Calculated properties

[DFT (r2SCAN)] orthorhombic ScHf (#51): crystallographic density Dx = 8.01 g/cm^3, decomposition energy (negative if stable) = 49 meV per atom, atomization energy per atom = 5.15 eV per atom, electronic density of states at the Fermi level N(EF) = 1.28 per eV per atom
[DFT (r2SCAN)] monoclinic MgAl10O16 (#8): crystallographic density Dx = 3.64 g/cm^3, decomposition energy (negative if stable) = 72 meV per atom, atomization energy per atom = 6.30 eV per atom
[DFT (r2SCAN)] Zr5O2 (C2/c): crystallographic density Dx = 6.77 g/cm^3, decomposition energy (negative if stable) = 6 meV per atom, atomization energy per atom = 6.59 eV per atom, electronic density of states at the Fermi level N(EF) = 0.34 per eV per atom
[DFT (r2SCAN)] rhombohedral SrZr4(AsO4)6 (#148): crystallographic density Dx = 3.80 g/cm^3, decomposition energy (negative if stable) = -4 meV per atom, atomization energy per atom = 5.47 eV per atom
[rev-vdW-DF2] Ti3SiC2 (P63/mmc): crystallographic density Dx = 4.54 g/cm^3, decomposition energy (negative if stable) = -25 meV per atom, electronic density of states at the Fermi level N(EF) = 0.37 per eV per atom; vs observed: density 4.5 g/cm³ (312 MAX phase)
[DFT (r2SCAN)] Y2HfN2 (Immm): crystallographic density Dx = 7.72 g/cm^3, decomposition energy (negative if stable) = 134 meV per atom, atomization energy per atom = 6.30 eV per atom, electronic density of states at the Fermi level N(EF) = 0.50 per eV per atom
[DFT (r2SCAN)] orthorhombic La4Au3Ge (#25): crystallographic density Dx = 9.09 g/cm^3, decomposition energy (negative if stable) = 32 meV per atom, atomization energy per atom = 4.62 eV per atom, electronic density of states at the Fermi level N(EF) = 0.77 per eV per atom
[DFT (r2SCAN)] tetragonal BeCN2 (#119): crystallographic density Dx = 2.15 g/cm^3, decomposition energy (negative if stable) = 57 meV per atom, atomization energy per atom = 5.79 eV per atom